Simulation summary

We ran DD-PBE0 on HSE06 geometries on F_N–P_N in GaN (charge +1, spin 1/2, about C1 symmetry, nucleus: Ga with 2 N at 1.92 Å and 1 P at 2.23 Å, with the most spin) (remark: this charge is never the stable one) and found that its ⁶⁹Ga quadrupole coupling constant is 39.4 MHz and its integrated spin magnetization in the atom's Voronoi volume is 0.312 electrons.
When the dissociation SiH2Cl2* → SiHCl2* + H* on the mixed Ru/Si-terminated RuSi(110) surface (CsCl structure) precovered with 2.1 tmm per nm² (0.97 nm² cell, tmm: trimethylenemethane) is calculated with r2SCAN+rVV10//rev-vdW-DF2 (remark: the same calculation in rev-vdW-DF2 missed its lab check on clean surfaces' barriers; the surface itself rearranges; the layer rearranges into a higher form than its reference, and a lower one may exist; an adsorbed state may be short-lived; it may split as it lands), the transition-state energy relative to the adsorbed reactant is 0.27 eV.
When the reaction H2S(g) → SH* + H* (dissociative adsorption) at facing atoms of two dimer rows (bare Si and bare Si) on bare Si(001)-2×1 surface (lateral cell area of 2.36 nm²) is calculated with r2SCAN+rVV10 (remark: not checked against measurements; a state with two lone dangling bonds may have a lower, spin-polarized form), the energy of the product relative to the separated reactants is -2.49 eV.
We ran HSE06-D3(BJ)//r2SCAN+rVV10 with a CCSD(T) cluster correction on the reaction O-H* + BCl3 + MeNH2 → O-BCl2* + MeNH2·HCl (first ligand exchange) on α-cristobalite SiO2(101) with a single-silanol density of 4.9 nm⁻² (lateral cell size 1.63 nm²) (remark: r2SCAN+rVV10 missed its lab check on barriers; a barrierless path may exist; a higher saddle may lie on the way; the saddle covers only a later part of the step; the saddle covers only part of the step) and found that its activation barrier for the reverse reaction, starting from the adsorbed products is 0.14 eV.
When the point defect C_O in alpha-Al2O3 (R-3c, rhombohedral) (total spin moment of 1 μB in the +1 charge state and 2 μB in the 0 charge state) is calculated with r2SCAN (remark: one charge is never the lowest (negative U); a lower electronic state was found; such values missed their lab check), the reorganisation energy λ for q = +1, starting at the q = 0 equilibrium geometry is 1.50 eV and the reorganisation energy λ for q = 0, starting at the q = +1 equilibrium geometry is 4.77 eV.
We ran HISS on a single Cl-for-O substitution in an amorphous oxide with cation composition In:Ga:Zn = 1:3:6 (remark: a learned potential made the glass; not checked against measurements; some of the neutral vacancies are shallow in r2SCAN, and may ionise in a larger cell) and found that its standard deviation over sites of the Fermi level, counted upwards from the conduction band minimum, at which the ion takes two electrons and parts into a neutral O vacancy and a distant ion (charge +1) is 0.44 eV.
We ran r2SCAN+rVV10 on anatase TiO2 with 1 La for Ti and 1 Sb for Ti in 16 formula units (lowest arrangement found, stress-free, space group P1) (remark: not checked against measurements) and found that its smallest of the lattice parameters a, b and c is 3.785 angstrom, its second-largest lattice parameter is 3.810 angstrom, its lattice constant along the longest crystallographic axis is 9.966 angstrom, its V/f.u. is 35.92 Å3 and its greatest distance of any atom from its ideal site is 0.80 angstrom.
We ran LC-ωPBE-D3(BJ)/SMD//B3LYP-D4 on HF/H3O⁺ cleavage of the Si-O bond in Si(CH2CH2CF3)(OH)2-OSiH3, a cluster model of a low-k film or silane monolayer, in aqueous solution (3 more waters included explicitly, 1 mol dm⁻³ etchant with its components already associated, proceeds associatively) (remark: this method missed its lab check; in ωB97M-V/SMD it lies below a neighboring minimum, so is no barrier from that side) and found that its ΔG(TS3, H transfer) vs. separated reactants at 25 °C is 49.3 kJ/mol.
When Hf_Al–Hf_Al in AlN (charge +1, spin 1/2, about Cs symmetry, nucleus: Hf with 4 N at 2.03 to 2.08 Å, part of the defect and with the most spin, mean of 2 alike) is calculated with HSE06 (remark: hardly checked against measurements for such a metal; the orbital term is left out, and may be large; the isotropic part lacks core polarization), the ¹⁷⁷Hf isotropic hyperfine parameter a_iso is 45.8 MHz and the dipolar ¹⁷⁷Hf hyperfine coupling constant T (A∥ = a_iso + 2T) is 24.8 MHz.
When a freestanding 2.08-nm-thick (0001)-oriented thin film of Pt2Al3 (P-3m1, trigonal) (atomic layers: 20, termination: Al on Pt (both faces), unrelaxed first interlayer spacing: 0.97 Å, temperature: 300 K, current direction: [1-100]) is calculated with PBEsol + non-self-consistent spin-orbit coupling on rescaled r2SCAN geometries (remark: not checked against measurements), the G_ball/W (ΔEF = -0.2 eV) is 13.9 G₀/nm, the G_ball/W (ΔEF = -0.1 eV) is 13.0 G₀/nm, the G_ball/W (ΔEF = +0.1 eV) is 11.3 G₀/nm and the G_ball/W (ΔEF = +0.2 eV) is 10.8 G₀/nm.
We ran harmonic transition-state theory on rev-vdW-DF2 on the reaction Ir(MeCp)(cod)* + O* → Ir(cyclo[C(CH2)CHCHCHCH])(cod)* + OH* on Ir(100) (cod: 1,5-cyclooctadiene) (remark: this method missed its lab check on barriers; an adsorbate's ring lies on the surface, and has nearly left its metal) and found that its 300 °C reverse rate constant per site at unit coverages, log10(k/s⁻¹) is -20.7.
We ran ωB97M-V/C-PCM//B3LYP-D4 on the aqueous cleavage of the Si-O bond of Si(OH)3-OSiH3 (a cluster model of SiO2) by H3PO4 (no further explicit waters, etchant at 1 mol/L, associative path) (remark: this method missed its lab check; the change with temperature is unreliable) and found that its base-10 logarithm of the per-bond Eyring rate in s⁻¹ at 80 °C and an etchant concentration of 1 mol L⁻¹ is 0.0 and its base-10 logarithm of the per-bond Eyring rate in s⁻¹ at 160 °C and an etchant concentration of 1 mol L⁻¹ is 0.6.
We ran HSE06 on In on Hf's site in HfO2 (Pca21) (net spin 1 μB at charge 0 and 0 μB at charge -1) (remark: the same atoms are lower as another defect; such energies were too low in their lab check) and found that its vertical emission energy for radiative capture of an electron by the defect in charge state 0 is 4.01 eV and its E_abs for hole photoemission to the valence band from q = 0 (vertical) is 2.08 eV.
We ran HSE06 on r2SCAN geometries on an O atom (bonded to 3 Ga; 2.74 Å from the defect) at an O vacancy holding one H (charge +1; as H on metal; the missing O was bonded to 3 Ga; nearest metals Ga at 1.9 Å, Ga at 1.9 Å, Ga at 2.2 Å, Ga at 3.2 Å and Ga at 3.4 Å) in amorphous Ga2O3 (remark: such values missed their lab check; a learned potential made the glass) and found that its C_Q (e²qQ/h) of ¹⁷O is 5.24 MHz.
When the Si(OH)3-GeH3 + ClO⁻ reaction in aqueous solution (Si–Ge bond oxidation, SiGe cluster model) (3 additional explicit water molecules, 1 M etchant, single-step oxidation) is calculated with ωB97M-V/C-PCM//B3LYP-D4 (remark: this method missed its lab check), the Gibbs free energy of association of the separated reactants into the reactant complex at 25 °C is 9.8 kJ/mol, the Gibbs energy of the transition state relative to the separated reactants (Si-O forms, Ge-O forms, Si-Ge breaks and O-Cl breaks, 25 °C) is 37.2 kJ/mol and the ΔGPC relative to isolated reactants (T = 25 °C) is -445.8 kJ/mol.
We ran r2SCAN+rVV10//rev-vdW-DF2 on the surface reaction Co(CO)2(NO)_ads → Co(CO)(NO)_ads + CO_ads over Co(0001) (remark: this method puts whole depositions too far uphill; a ligand is bound by another atom than usual) and found that its ΔE_rxn (species adsorbed separately) is 0.09 eV.
We ran harmonic transition-state theory on r2SCAN+rVV10//rev-vdW-DF2 on the reaction Zr(CH3NCH2)(N(CH3)2)* → Zr(N(CH3)2)* + CH3NCH2* on Al-terminated D023-ZrAl3(110) (remark: the same calculation in rev-vdW-DF2 missed its lab check on barriers) and found that its log10(k1/s⁻¹), forward step, T = 200 °C is -3.0, its log10(k1/s⁻¹), forward step, T = 300 °C is 0.0, its log10(k1/s⁻¹), forward step, T = 400 °C is 2.1 and its 300 °C reverse rate constant per site at unit coverages, log10(k/s⁻¹) is 8.5.
We ran transition-state theory with Eckart tunneling on ωB97M-V//ωB97X-D3(BJ) on the insertion reaction CuI + SiF2 → Cu(SiF2I) in the gas phase (remark: this method missed its lab check on rates; in ωB97M-V at 300 °C it's limited by collisions, so only an upper bound; part of the path wasn't followed, so the barrier may be higher; overstated, as the saddle lies below the reactants; may be far slower at low pressure) and found that its log10 of the high-pressure-limit rate constant (cm³ molecule⁻¹ s⁻¹) at 100 °C is -9.5, its log10 of the high-pressure-limit rate constant (cm³ molecule⁻¹ s⁻¹) at 200 °C is -9.5, its log10 of the high-pressure-limit rate constant (cm³ molecule⁻¹ s⁻¹) at 300 °C is -9.4 and its log10 of the high-pressure-limit rate constant (cm³ molecule⁻¹ s⁻¹) at 400 °C is -9.4.
We ran rev-vdW-DF2 on the reaction Al(CH3)3(g) + 1/3 [CuCl]3(g) → Cu(s) + Al(CH3)2Cl(g) + CH3(g) (remark: this method missed its lab check, putting depositions too far uphill) and found that its electronic reaction energy ΔEr is 0.36 eV, its reaction free energy at 200 °C with each gas at 1 bar is -0.12 eV, its reaction free energy at 300 °C with each gas at 1 bar is -0.21 eV and its reaction free energy at 400 °C with each gas at 1 bar is -0.30 eV.
When an O atom (bonded to 1 In and 2 Ga; 2.70 Å from the defect) at an O vacancy holding one H (charge +1; as H on metal; the missing O was bonded to 3 Ga; nearest metals Ga at 1.9 Å, Ga at 1.9 Å, Ga at 2.6 Å, In at 3.2 Å and Ga at 3.3 Å) in amorphous InGaO_x (In/Ga = 1/2) is calculated with r2SCAN (remark: such values missed their lab check; a learned potential made the glass), the C_Q (e²qQ/h) of ¹⁷O is 4.65 MHz and the quadrupole asymmetry parameter η is 0.46.
We ran optB88-vdW//rev-vdW-DF2 on the reaction Ni(acac)2* → Ni(CH3C(O)CHC(CH2)O)(acac)* + H* on Ni/Si-terminated NiSi(111) precovered with 3.9 I per nm² (1.54 nm² cell, acac: acetylacetonate) (remark: the same calculation in rev-vdW-DF2 missed its lab check on clean surfaces' barriers) and found that its transition-state energy relative to the adsorbed reactant is 1.56 eV and its TS energy vs. gas-phase reactant is -0.66 eV.
When a Si dangling bond (backed by three Si) near the interface of Al2O3 on Si(001) (0.9 Å into the Si from interface 1, the upper (001) face of Si against Al2O3, total charge 0, reaction: Si-H → bare Si + H on a nearby anion) is calculated with HSE06 + transition-state theory with a kT/h prefactor (remark: one path at one site in one model; the atom ends bonded to another, not bare; this method missed its lab check), the log10(k_rev/s⁻¹) with zero-point energy correction at 125 °C is 6.2 and the log10(k_rev/s⁻¹) with zero-point energy correction at 400 °C is 9.2.
We ran rev-vdW-DF2 on TiCl4(a) → TiCl3(a) + Cl(a) on Ti5Si3(0001)-Si/Ti (remark: this method puts whole depositions too far uphill; the program warned about an electronic state) and found that its ΔE_rxn (species adsorbed separately) is -2.29 eV.
We ran DLPNO-CCSD(T)/CBS//B3LYP-D4 plus ωB97M-V/SMD solvation on the aqueous Al(OH)2(H2O)-NH2 + HCl reaction (Al–N cleavage, AlN cluster model) (microsolvated by 3 additional H2O, c(preassociated etchant) = 1 mol/L, entering ligand first adds to the metal center) (remark: this method missed its lab check; the change with temperature is unreliable; the metal has fewer neighbors than in many solids, so may react far more easily than its film; the metal may hold too few waters; ωB97M-V's barriers on metals are below measured ones) and found that its log10 k (Eyring, per bond, k in s⁻¹, 80 °C, 1 M preassociated etchant) is 6.4.
We ran RPBE + harmonic transition-state theory on rescaled rev-vdW-DF2 geometries and vibrations on outward diffusion of H at the Mo/Si-terminated tetragonal MoSi2(110) surface (1.9 × 10¹⁴ H atoms/cm², from the preferred site 2.15–4.3 Å deep to the preferred subsurface site in the top 2.15 Å, tunneling not included) (remark: not checked against measurements) and found that its lg(k/s⁻¹) at 200 °C is 8.1, its lg(k/s⁻¹) at 300 °C is 9.0 and its lg(k/s⁻¹) at 400 °C is 9.6.
We ran ωB97M-V/C-PCM//B3LYP-D4 on the aqueous cleavage of the Hf-N bond of Hf(NH2)3-NHHf(NH2)3 (a cluster model of a nitrogen-rich nitride of Hf) by HF2⁻ (3 additional explicit water molecules, 1 M etchant, pathway in which the metal first binds the incoming group) (remark: this method missed its lab check; includes the metal's uptake of water; the metal may hold too few waters; forms with a further bridge, which can be much lower, were left out) and found that its Gibbs energy ΔG at 25 °C of the third intermediate referenced to the separated reactants (uncleaved bond, new ligand other than water at the metal centre) is -404.0 kJ/mol, its G_rel of the 4th TS (H transfer, 25 °C, zero at separated reactants) is -352.5 kJ/mol, its Gibbs energy of the fourth intermediate relative to the separated reactants, with the bond whole and a new group other than water on the metal, 25 °C is -403.3 kJ/mol and its relative free energy ΔG of the Hf–N bond-breaking transition state TS5 at 25 °C (separated reactants taken as zero) is -352.4 kJ/mol.
We ran r2SCAN+rVV10 on rescaled rev-vdW-DF2 geometries on N at a subsurface interstitial site of Pt(111) (weakest-bound N at 10.6 atoms/nm² (5/cell), most stable site at 2.15–4.3 Å depth, others still adsorbed) (remark: the same calculation in rev-vdW-DF2 missed its lab check on pure metals; reference state: metastable, as a structure with two adatoms bonded lies lower) and found that its energy relative to adsorbed N is -0.59 eV.
When an O atom (bonded to 3 Ga; 2.63 Å from the defect) at an O vacancy holding one H (charge -1; as H on metal; the missing O was bonded to 2 Ga and 1 Zn; nearest metals Ga at 1.6 Å, Zn at 1.7 Å, Ga at 1.9 Å, Ga at 2.9 Å and Zn at 3.4 Å) in amorphous In-Ga-Zn-O (In:Ga:Zn = 1:3:2) is calculated with r2SCAN (remark: such values missed their lab check; a learned potential made the glass; it may ionize in a larger cell; metals trap two of the electrons, and in HSE06 such forms are almost never as stable as charge +1), the C_Q (e²qQ/h) of ¹⁷O is 5.22 MHz and the quadrupole asymmetry parameter η is 0.10.
When the third saddle point along the reaction path for Si–Ge bond rupture by HF in water-solvated Si(GeH3)(SiH3)(OH)-GeH3 (cluster model for SiGe) (3 further explicit waters, etchant at 1 mol/L, associative path; at this point: 2 H transfers) is calculated with B3LYP-D4/C-PCM, the silicon–germanium separation along the bond to the leaving group is 4.156 angstrom and the imaginary-mode frequency νi (magnitude) is 1141 cm-1.
When Al_Hf–Si_Hf in HfZrO4 (Pc, monoclinic) (polar orthorhombic phase, Hf and Zr in alternate (001) planes, charge -1, atom: Si with 4 O at 1.64 to 1.69 Å, part of the defect) is calculated with HSE06 ΔSCF on r2SCAN geometries (remark: such values missed their lab check; the frozen core may make Si's shifts 10 to 20% too large), the ΔEB(Si 2p) relative to Si_Hf (q = 0) is -0.47 eV.
We ran r2SCAN on an added hydrogen atom in amorphous W64B20N16 (mean across simulation cells, at the energetically most favorable site) (remark: a learned potential made the glass) and found that its hydrogen–host closest-approach distance is 1.85 angstrom and its CN(H) is 2.7.
We ran HISS on an O vacancy with 2 H atoms added near the interface of a HfO2/SiO2 gate stack on Si0.75Ge0.25(001) strained to Si (in amorphous SiO2, 2.8 Å from interface 1, where SiO2 meets the top (001) surface of Si0.75Ge0.25) (remark: one site in one model; shallow levels aren't counted) and found that its equilibrium defect charge state across the full band gap of Si0.75Ge0.25 is 0.00 e.